First-principles data

According to HISS, an orthorhombic Au2LaNi(001) slab (space group #63) (15.0 Å film) (remark: doubtful: it includes the strain energy of another functional's geometry) has a surface energy of 1.18 J/m².